[PET-OMat-S (machine-learned potential)] tetragonal Tl₂Zn₅S₈ (I-4m2): softest optical mode frequency at q = 0 (negative if unstable) = 38.94 cm^-1, Tr(κ_L)/3 at 300 K = 4.650 W m-1 K-1, lattice contribution to the thermal conductivity normal to the c axis at 300 K = 4.354 W m-1 K-1, c-axis phonon thermal conductivity κ_ph at T = 300 K = 5.241 W m-1 K-1, directionally averaged lattice thermal conductivity at 300 K without isotope scattering = 4.712 W m-1 K-1